When CdSnSbBi (space group R3m) (ε_biax = +0.75% in the (0001) plane) is calculated with PBEsol, the strain normal to the (0001) plane is -0.668 %.
We ran LDA on TiMoSe3Te (space group P3m1) and found that its density of states within about 0.2 eV of the Fermi level is 0.309 states/eV per atom.
When ordered AlP0.5As0.5 (space group R3m) (under uniaxial strain of +1.5% in the [11-20] direction, other dimensions fixed) is calculated with PBE, the energy relative to the unstrained cell is 2.075 meV/atom and the uniaxial stress, positive in tension is 2.034 GPa.
We ran PBE on ordered Na0.4Li0.6F (space group I4/mmm) (ε_biax = -3% in the (001) plane) and found that its electron effective mass is 0.76 electron masses.